Co7AuIn4 in P-6m2; PET-OMat-S (machine-learned potential); energy of formation: 0.30 eV per atom
GaBNAs in No. 35; r²SCAN+D3(BJ); energy of formation: -0.10 eV per atom
Ta2Mo2S7Te in No. 156; r²SCAN+D3(BJ); energy of formation: -1.03 eV per atom
Lu2Co3NiSi4 in No. 72, Ibam order with 50% unlike pairs; GGA-PBEsol; energy of formation: -0.87 eV per atom
Ga4Al2PSb5 in P3m1; vdW-DF2; energy of formation: -0.24 eV per atom
LiCu8 in No. 139; GGA-PBEsol; energy of formation: -0.01 eV per atom
Sr2PdLiAs2 in No. 187; OFR2 (remark: doubtful: it includes the strain energy of another functional's geometry); energy of formation: -1.04 eV per atom
Cd3P2O8 in No. 2; r²SCAN; energy of formation: -2.03 eV per atom
Sc2NiGa in No. 123; r²SCAN; energy of formation: -0.59 eV per atom
CrPt6Sn in No. 123; rVV10; energy of formation: -0.25 eV per atom
C22H32Te4 in No. 2; SCAN+rVV10 (remark: doubtful: it includes the strain energy of another functional's geometry); energy of formation: -0.03 eV per atom
Cr2Au5Si in No. 55; GGA-PBEsol (remark: not the ground state); energy of formation: 0.10 eV per atom
Ga2Al4As3Bi3 in No. 156; r²SCAN+D3(BJ); energy of formation: -0.15 eV per atom
ScMn3Au12 in No. 123; r²SCAN (remark: not the ground state; doubtful: it includes the strain energy of another functional's geometry); energy of formation: -0.26 eV per atom
Cr2TiZr2N5 in No. 160; GGA-PBEsol; energy of formation: -1.37 eV per atom
AuCd-type MoPt; DFT-LDA (remark: doubtful: it includes the strain energy of another functional's geometry); energy of formation: -0.36 eV per atom
ScInO3 in No. 148; GGA-PBEsol; energy of formation: -2.56 eV per atom
GaSiSbN4 in No. 146; RPA@r²SCAN; energy of formation: 0.00 eV per atom
MoS2 in No. 166; PET-MAD-S 1.6 (machine-learned potential) (remark: doubtful: it includes the strain energy of another functional's geometry); energy of formation: -0.71 eV per atom [measured: MoS2 (P63/mmc): formation enthalpy = -65.8 kcal/mol (298 K)]
Ca3PBrCl2 in P4/mmm; BLYP; energy of formation: -2.17 eV per atom
CaPtSi3 in No. 65; PET-OMat-S (machine-learned potential); energy of formation: -0.58 eV per atom
La2Fe3ZnSb4 in P-4m2; GGA-PBEsol; energy of formation: -0.39 eV per atom
SnPb4S3Se2 in I4/mmm; AM05 (remark: doubtful: it includes the strain energy of another functional's geometry); energy of formation: -0.47 eV per atom
AgHg2AlSe4 in No. 121; GGA-PBEsol; energy of formation: -0.38 eV per atom